- Ag5Cr2F12 [P-1, No. 2]: DFT (r2SCAN) magnetization M 0.26 μB/atom
- spinel zinc thioaluminate, bands: hse06, direction: fastest, kelvin: 300, field: 100, length: 50, mass: 0.27: ensemble Monte Carlo (on r2SCAN's valleys corrected by HSE06, with an input set by hand) (remark: with an input chosen by hand) peak electron drift velocity 1.79 10⁷ cm/s, electric field to reach 90% of the maximum electron drift velocity 120 kV/cm, electron peak-velocity field 170 kV/cm, electron drift velocity reduction from E_peak to 2E_peak 24 %, drift velocity of electrons in an electric field of 100 kV/cm 1.45 10⁷ cm/s, average electron energy at 100 kV/cm 0.098 eV
- Y2AsSe [R-3m, No. 166]: DFT (r2SCAN) magnetization M 0.00 μB/atom
- kagome-staircase nickel orthovanadate: HSE06, on the structure from r2SCAN+U, of the electrons alone, at long wavelengths optical refractive index 2.170, birefringence Δn 0.024
- PtTe5 [P-3m1]: DFT (r2SCAN) theoretical density 7.37 g/cc, energy above the convex hull of competing phases 64 meV per atom, atomisation energy per atom 2.99 eV per atom, D(EF) 0.03 per eV per atom
- Cs4P2Se9 [C2/c, No. 15]: hybrid DFT (HSE06) theoretical band gap Eg 2.44 eV
- Y2FeCrO6 [P21/c]: r2SCAN+U shear modulus 98 GPa, Young's modulus of elasticity 253 GPa
- Y3Co2Ge7 (100) [Cmmm, No. 65], no spin: DFT (r2SCAN) surface energy 1.12 J/m^2
- Ba3Nb2S7 [I4/mmm], (100) surface: DFT (r2SCAN) WF 3.79 eV
- chalcopyrite BeSnAs2 [I-42d], temperature: 300, mass of: Be, mass: 70.0: Boltzmann equation in r2SCAN+rVV10, with Be's mass set to 70 wave-like tunneling fraction of the lattice thermal conductivity at room temperature from the Boltzmann transport equation in r2SCAN with the mass of one element altered 1.08 %, Γ_4ph/Γ_total of heat-carrying phonons at room temperature (r2SCAN, BTE, mass of one element changed) 7.0 %, mean free path above which phonons carry half of the heat at room temperature (Boltzmann transport equation, r²SCAN, altered mass for one element) 182.4 nm, κL along a at room temperature (BTE, r2SCAN, one element's mass modified) 21.34 W/m-K, κL along b at room temperature (r2SCAN, phonon BTE, modified mass for one element) 21.34 W/m-K, c-axis lattice thermal conductivity at room temperature from the Boltzmann transport equation in r2SCAN with the atomic mass of one element altered 19.76 W/m-K
- Sr2SnSe4 [Ama2, No. 40]: QSGW theoretical band gap Eg 3.82 eV
- LaRhGa2 [Cmmm, No. 65]: r2SCAN, with independent particles thin-film extinction coefficient (k) at λ = 193 nm 2.05, film refractive index at 193 nm 1.56, film thickness required to reach an optical density of 3 at 193 nm 53 nm
- Te2O5 [P21]: r2SCAN+rVV10 formation energy per atom -1.09 eV per atom
- Fe4Ti2O9 [Cc, No. 9]: Meep, on r2SCAN+U with the gap of HSE06 ER of the wire-grid polarizer (WGP) at 365 nm 6.3 dB, WGP transmission T (λ = 365 nm) 83 %
- zinc-blende ZnS [F-43m, No. 216], temperature: 600, bands: hse06, carriers: electrons, doping: 19: AMSET without the carriers' screening of phonons (r2SCAN's bands fitted to HSE06's, with spin-orbit coupling) n-type carrier mobility at 600 K computed with AMSET 83 cm² V⁻¹ s⁻¹, electron mobility μe at 600 K along the second-highest-mobility axis (AMSET) 83 cm² V⁻¹ s⁻¹, POP share of the total electron scattering rate at 600 K (pure crystal) 96 %, 1/τ_POP (electrons, pure crystal, 600 K) 91.3 per ps, μe (n = 10¹⁹ cm⁻³, 600 K, AMSET) 60 cm² V⁻¹ s⁻¹, electrical conductivity at an electron concentration of 10¹⁹ cm⁻³ and 600 K (AMSET) 96 S/cm
- spinel AgIn5S8: DFT (r2SCAN) volume per atom 23.0 Å³ per atom
- HfCoGe2 [P4/nmm]: DFT (r2SCAN) largest atomic magnetic moment 0.90 Bohr magnetons, saturation magnetisation μ_0M_s 0.00 T, modulus of the electron spin polarization P(EF) 0.00 %, ferromagnetic stabilization energy relative to the lowest competing magnetic order -11 meV per magnetic atom
- LiScSi2O6 [C2/c]: hybrid DFT (HSE06) (remark: without LO-TO splitting) ω_max(Γ) 1094 cm-1
- Sc2TiN3 [Immm, No. 71]: DFT (r2SCAN) defect-free London length λL calculated with r2SCAN, including the spin-orbit correction if any 47 nm, ξ0 (clean limit, r2SCAN + any SOC correction) 933 nm, electron–phonon coupling constant times mean square phonon energy (r2SCAN, including any spin–orbit correction) 889 meV², α²F-weighted log-average phonon energy from r2SCAN, including any correction for SOC 40.2 meV
- TlPdF6 [P-1, No. 2]: r2SCAN+rVV10 Young's modulus of elasticity 47 GPa
- Sr4Cu2O7 [P21/c]: r2SCAN+U+rVV10 theoretical density 5.50 g/cc, energy above the convex hull of competing phases -6 meV per atom
- Ag2CdGeTe2Se2 (11-1) [C2, No. 5]: DFT (r2SCAN) (remark: may be polar) surface energy 0.31 J/m^2
- BaTeO4 [Pbcn]: DFT (r2SCAN) formation energy per atom -1.97 eV per atom
- Li2SnGeS4 [I-42m]: hybrid DFT (HSE06) theoretical band gap Eg 2.36 eV
- MnZr2O6 [C2/m, No. 12]: r2SCAN+U (remark: without scattering by spins) a-axis lattice thermal conductivity κ_lat at room temperature (r2SCAN+U, phonon BTE) 15.53 W/m-K, b-axis lattice thermal conductivity κl at room temperature from Boltzmann transport theory at the r²SCAN+U level 16.78 W/m-K, κL along c at room temperature (r2SCAN+U, phonon BTE) 12.98 W/m-K, largest eigenvalue of κ_lat (r2SCAN+U, phonon BTE, T = 300 K) 16.78 W/m-K, directionally averaged isotopically pure lattice thermal conductivity κ_lat at room temperature from the Boltzmann transport equation with r²SCAN+U 14.96 W/m-K
- Ba4CaCu2V4F28 [C2, No. 5]: HSE06, on the structure from r2SCAN+U, of the electrons alone, at long wavelengths birefringence Δn 0.017, optical refractive index 1.544
- digallium pentatelluride [C2/m, No. 12]: an independent-particle absorption spectrum (r2SCAN, shifted to HSE06's gap) theoretical absorption onset relative to the band gap 0.50 eV, birefringence Δn at 589 nm 3.527, refractive index at 589 nm 5.57
- Na3Cd2Cl7 (110) [Cmc21, No. 36]: DFT (r2SCAN) (remark: perhaps lowered by a distortion) surface energy 0.28 J/m^2
- MgZn3O4 [Cm, No. 8], temperature: 300, grain: 20, mass of: Mg, mass: 65.4: Boltzmann equation in r2SCAN, with Mg's mass set to 65.4 average lattice thermal conductivity at room temperature for a grain size of 20 nm (BTE, r2SCAN, atomic mass of one element modified) 9.30 W/m-K
- Sr3CaPt [Cm]: DFT (r2SCAN) K0 18 GPa
- TaNb2O6 [P21/c, No. 14]: hybrid DFT (HSE06) formation energy per atom -2.67 eV per atom
- Ge2Se3 [R-3m, No. 166]: r2SCAN+rVV10 a-axis plasma frequency 4.19 eV, unscreened plasma frequency along b 4.19 eV, plasma frequency ωp along c 2.79 eV, ωp (maximum over directions) 4.19 eV